Simulation summary

Crystal & Symmetry & System & Functional & Remark & Result \\
\hline
LiOsF6 & R-3 & - & LC-ωPBE & - & largest spin moment on one atom 2.427 μB \\
WHfTe4 & Cm & - & r2SCAN-L & - & density of states within about 0.2 eV of the Fermi level 0.665 states/eV per atom \\
LuNiIn2 & Cmcm & (001) plane strained biaxially by +1.2% & SG4 & - & density of states within about 0.2 eV of the Fermi level 0.413 states/eV per atom \\
ordered SrSn0.75Si0.25 & Pmm2 & - & DFT-LDA & - & volume 31 Å³/atom \\
YCoZn4 & F-43m & at p = 5 GPa & optPBE-vdW & - & volume 15 Å³/atom \\
V5NiSi2 & P-4m2 & - & DFT (PBEsol) & - & calculated band gap 0.0 eV \\
CrZrN2 & C2/m & spins parallel & HSE06 hybrid DFT & - & largest spin moment on one atom 2.539 μB \\
ordered Mg0.5Hg0.5S0.75Se0.25 & R3m & - & r2SCAN meta-GGA & - & onset of strong absorption (10 per μm) 2.494 eV; reflectance at 589 nm 20.03 %; refractive index at 589 nm 2.585; extinction coefficient at 589 nm 0.279; refractive index at 193 nm 2.448; extinction coefficient at 193 nm 1.455 \\
Pt3Cu2 & R-3m & - & r2SCAN meta-GGA & - & density 16.92 g/cm³; mean distance to the nearest neighbour 2.592 Å; lattice constant a 2.715 Å; lattice constant c 32.85 Å; mean distance from the Pt site to its 12 nearest neighbours 2.750 Å \\
MgLa2N & P63/mmc & using the MgSc2N cell parameters & r2SCAN meta-GGA & doubtful & density of states within about 0.2 eV of the Fermi level 0.943 states/eV per atom \\
Pt5CuP & P4/mmm & - & SCAN & doubtful: it includes the strain energy of another functional's geometry & energy of formation -0.3 eV/atom \\
ordered Ge0.5Sn0.5Pb2C2 & I-4 & - & DFT (PBEsol) & - & shear modulus (Hill average) 50.92 GPa; Young's modulus (Hill average) 127.2 GPa; elastic constant C11 140.9 GPa; elastic constant C12 50.15 GPa; elastic constant C13 61.23 GPa; elastic constant C33 131.4 GPa \\
ZrSHCl & R3m & - & LDA (VWN) & - & calculated smallest direct gap 2.083 eV \\
Ag2O (disilver oxide) & R-3m & (0001) plane strained biaxially by +1.2% & PET-MAD-S 1.6 (machine-learned potential) & - & energy relative to the unstrained cell 1.114 meV/atom; mean in-plane stress, positive in tension 1.012 GPa \\
HfZrN2O & I4mm & - & DFT-LDA & doubtful: it includes the strain energy of another functional's geometry & energy of formation -2.5 eV/atom \\
SiGe2 & C2221 & - & r2SCAN meta-GGA & - & calculated smallest direct gap 1.048 eV \\
CoCu3Sn4 & P4/mmm & - & MACE-MPA-0 (machine-learned potential) & doubtful: it relaxed to a cell whose proportions differ from the given one's by over 8% & volume 18 Å³/atom \\
ordered Mg0.25Hg0.75Se & Pc & under uniaxial strain of +1% in the [001] direction & PET-OMAD-S (machine-learned potential) & - & energy relative to the unstrained cell 0.330 meV/atom; uniaxial stress, positive in tension 0.382 GPa \\
rocksalt uranium monoantimonide & - & - & r2SCAN meta-GGA & - & net moment 1.4 μB/atom \\
PbNb2O6 (lead niobate) & Pmma & using the BaNb2O6 cell parameters & M06-SX & - & calculated band gap 3.6 eV \\
Sc3NiGa3Ge2 & P-62m & - & HSE12s & - & density of states within about 0.2 eV of the Fermi level 0.398 states/eV per atom \\
CsPbInCl6 & P312 & (0001) plane strained biaxially by -1.5% & HSE06 hybrid DFT & - & volume 37 Å³/atom \\
InY2Al4N7 & R3m & - & r2SCAN-L & - & mean electron mass 0.28 m_e \\
Fe5Co2Pd & R3m & - & HSE06 hybrid DFT & - & net moment 2.4 μB/atom \\